| Crystal | Space group | observed | Method | E_form [eV/atom] |
|---|---|---|---|---|
| LiFeGeO4 | R3 | - | HSE06 | -1.88 |
| CaCuO2 | Cmmm | - | r2SCAN+U | -2.01 |
| GaIrO6Sr2 | C2/m | - | r2SCAN | -2.14 |
| nickel sulphate | Cmcm | formation enthalpy -872.9 kJ/mol (298.15 K) | r2SCAN+U | -1.52 |